Calculated properties

With a mean-field microkinetic model on rev-vdW-DF2 (worse than guessing on published processes), we obtain for thermal ALD of Ru on Ru(0001) from Ru(C6H6)(chd), then chd (doses: 10 Pa for 2 s then 100 Pa for 10 s, with 5 s purges, chd: 1,3-cyclohexadiene) (remark: this model missed its lab check; the model has no sink for the precursor's carbon, so any that stays limits growth; by-products leave only because the model's crowding weakens their binding; unlimited, CVD-like growth from an endless supply of gas, with solid C favoured) a net areal density of Ru atoms added per cycle at 100 °C of 5.5 atoms/nm².